DFT results

DFT (r2SCAN) run on near-interface O vacancy with added NH, for a-SiO2 on a-InGaZnO4, 2.2 Å into the amorphous InGaZnO4 from interface 1 (remark: one site in one model; the glass itself may hold the carrier; the passivant doesn't stay bonded at the defect; includes a wider rearrangement of the stack; an unsure charge correction; the same calculation in HSE06 missed its lab check) finished: thermodynamic transition level ε(+5/0) relative to the valence band maximum of amorphous InGaZnO4 = 0.70 eV
DFT (r2SCAN) run on nitrogen on the oxygen site near the interface of a-Al2O3 on a-InGaZnO4, 0.6 Å into the amorphous InGaZnO4 from interface 2 (remark: one site in one model; the glass itself may hold the carrier; the same calculation in HSE06 missed its lab check) finished: thermodynamic transition level ε(+1/0) relative to the valence band maximum of amorphous InGaZnO4 = 1.03 eV